DFT results

## amorphous Ga-Zn mixed oxide with a molar Ga-to-Zn ratio of 1:5, O atom (bonded to 1 Ga and 3 Zn; 3.41 Å from the defect) at an O vacancy (charge 0; the missing O was bonded to 1 Ga and 3 Zn; nearest metals Ga at 1.5 Å, Zn at 1.6 Å, Zn at 2.7 Å, Zn at 2.8 Å and Zn at 3.1 Å)
r²SCAN results
remark: not checked against measurements; a learned potential made the glass; with the core hole its sign may differ
initial-state contribution to the O 1s binding energy shift from the average over O atoms in the defect-free film: 0.08 eV
defect-induced initial-state shift in the O 1s binding energy of the same atom: -0.52 eV